4H-CSi, B–Mg defect pair (BC–MgSi), 4H polytype, charge -2, spin 1/2, on the quasi-cubic site of C and the quasi-cubic site of Si, about C3v symmetry, nucleus: Si with 4 C at 1.89 to 1.91 Å, 2.89 Å from the atom with the most spin | HSE06 (remark: the isotropic part lacks core polarization) | isotropic ²⁹Si hyperfine coupling a -21.4 MHz | axial ²⁹Si hyperfine coupling b (A∥ = a + 2b) -0.23 MHz
diamond cubic Si (space group Fd-3m, #227), In–Te defect pair (InSi–TeSi), charge 0, spin 1/2, about C3v symmetry, nucleus: Si with 4 Si at 2.36 Å, 4.48 Å from the atom with the most spin, mean of 3 alike | PBEsol on HSE06 geometries (remark: the cell is far too small for this state; the isotropic part lacks core polarization) | isotropic ²⁹Si hyperfine coupling a -24.1 MHz | axial ²⁹Si hyperfine coupling b (A∥ = a + 2b) 0.04 MHz